PBE0-D3(BJ)//ωB97X-D3(BJ) gives gaseous CH2NH2 (name: aminomethyl radical) an adiabatic ionisation energy of 6.39 eV.
B2GP-PLYP-D3(BJ)//ωB97X-D3(BJ) predicts that gaseous S(O)H2 (name: dihydridooxosulfur) (remark: not checked against measurements) has an adiabatic ionisation energy of 10.05 eV, an AEA (anion consists of loosely bound fragments) of 0.80 eV and a negative-ion vertical detachment energy (ion made up of loosely held fragments) of 2.99 eV.
B2GP-PLYP-D3(BJ)//ωB97X-D3(BJ) predicts that gaseous PtI3 (name: platinum triiodide) (remark: not checked against measurements; a ground state's spin is unsure) has an IP_ad (cation rearranges during geometry optimization) of 8.81 eV.
CCSD(T)//ωB97X-D3(BJ) gives gaseous C2H (name: ethynyl radical) an adiabatic ionisation energy of 11.59 eV and an EA (adiabatic) of 2.98 eV.
PBE0-D3(BJ)//ωB97X-D3(BJ) predicts that gaseous ZnEt(nPr) (name: ethyl(propyl)zinc) (remark: not checked against measurements) has an adiabatic ionisation energy of 7.85 eV.
B2GP-PLYP-D3(BJ)//ωB97X-D3(BJ) gives gaseous NEtMe (name: ethylmethylaminyl radical) (remark: not checked against measurements) an IP_ad (cation rearranges during geometry optimization) of 5.17 eV, a vertical electron affinity of 0.38 eV and a vertical electron detachment energy of the anion of 0.64 eV.
CCSD(T)//ωB97X-D3(BJ) gives gaseous RuMeCl (name: chloro(methyl)ruthenium) (remark: not checked against measurements; a ground state's spin is unsure) an adiabatic ionisation energy of 8.21 eV, a vertical electron affinity of 2.05 eV and an EA (adiabatic) of 2.15 eV.
r2SCAN-D4//ωB97X-D3(BJ) predicts that gaseous B(tBu)Cl2 (name: (tert-butyl)dichloroborane) has an adiabatic ionisation energy of 9.26 eV.
B2GP-PLYP-D3(BJ)//ωB97X-D3(BJ) gives gaseous ZnClBr (name: bromochlorozinc) (remark: not checked against measurements) an adiabatic ionisation energy of 10.91 eV, a vertical electron affinity of 0.31 eV, an EA (adiabatic) of 1.14 eV and a vertical electron detachment energy of the anion of 2.34 eV.
B2GP-PLYP-D3(BJ)//ωB97X-D3(BJ) gives gaseous SeH(tBu) (name: (tert-butyl)hydridoselenium) (remark: not checked against measurements) an adiabatic ionisation energy of 8.47 eV.
PBE0-D3(BJ)//ωB97X-D3(BJ) predicts that gaseous CrO (name: chromium monoxide) has an adiabatic ionisation energy of 8.23 eV.
ωB97M-V//ωB97X-D3(BJ) predicts that gaseous Hf(vinyl)3 (name: trivinylhafnium) (remark: not checked against measurements) has an adiabatic ionisation energy of 5.60 eV.